TiNbPtAl in No. 47 was studied in DFT (r2SCAN), where its interband ε_2 at 0.5 eV equals 75, its interband ε_2 at 0.75 eV equals 55, its interband ε_2 at 1 eV equals 44, its interband ε_2 at 1.25 eV equals 33, its interband ε_2 at 1.5 eV equals 22 and its interband ε_2 at 2 eV equals 15.
Within DFT (r2SCAN), Sc3PdSn3 in No. 12 is found to have a Re ε_r at 633 nm wavelength of 3.3 and an absorptive part ε_2 of the complex permittivity for 633 nm light of 15.
Ca2CuRhO6 in P21/c was studied in DFT (r2SCAN), where its ħω_p equals 1.54 eV, its rms band velocity at the Fermi level equals 2.39 ×10⁵ m/s, its ρ_0λ product equals 54.4 ×10⁻¹⁶ Ω m², its min. plasma freq. equals 1.34 eV, its max. plasma freq. equals 1.71 eV and its ρ_0λ along the best axis equals 46.2 ×10⁻¹⁶ Ω m².
Rb2NpNbO6 in Fm-3m was studied in DFT (r2SCAN), where its electron DOS effective mass equals 6.5 m_0, its effective density of states in the conduction band at 300 K equals 4.2e+20 per cm³, its energy of the next same-spin conduction band above the lowest conduction band equals 0.00 eV, its hole eff. mass equals 2.4 m_0, its m*_DOS,h equals 3.2 m_0 and its effective density of states in the valence band at 300 K equals 1.4e+20 per cm³.
HfZrMn4 in R3m was studied in DFT (r2SCAN), where its density of states at the Fermi level with spin-orbit coupling equals 0.75 per eV per atom and its cohesive energy E_c including the spin-orbit interaction equals 4.23 eV atom⁻¹.
Y3Sc2S7 in No. 12 was studied in DFT (r2SCAN) (remark: metallic, and in good metals electrons carry most of the heat), where its Pugh's ductility index (B/G) equals 1.89, its P-wave velocity V_P equals 6.23 km s⁻¹, its shear sound velocity equals 3.47 km s⁻¹, its average sound speed v_avg equals 3.87 km s⁻¹, its Debye temperature equals 416 K and its amorphous limit of the lattice thermal conductivity equals 0.96 W/m·K.
Within DFT (r2SCAN), La2AuAl in No. 123 (remark: metallic, and in good metals electrons carry most of the heat) is found to have a Pugh's ductility index (B/G) of 2.45, a P-wave velocity V_P of 3.47 km s⁻¹, a shear sound velocity of 1.79 km s⁻¹, an average sound speed v_avg of 2.00 km s⁻¹, a Debye temperature of 198 K and an amorphous limit of the lattice thermal conductivity of 0.43 W/m·K.
Within DFT (r2SCAN), Tb2Ni3B6 in No. 65 (remark: 4f levels left out) is found to have a calculated band-gap energy of 0.00 eV.
Within DFT (r2SCAN), K3YTe2O9 in No. 194 is found to have an atomic volume of 14.9 Å³ per atom.
Within DFT (r2SCAN), PdSeS in No. 12 is found to have an E_form of -0.28 eV atom⁻¹.
When Cu2S (orthorhombic) is measured, the formation enthalpy is -79.5 kJ/mol, or -0.275 eV/atom (298 K). Within DFT (r2SCAN), copper(I) sulfide in No. 166 is found to have an E_form of -0.15 eV atom⁻¹.
Within r2SCAN+U, Mg6ZnCoO8 in No. 123 is found to have an energy above the convex hull of 14 meV/atom and a mass per unit volume of 4.39 g cm⁻³.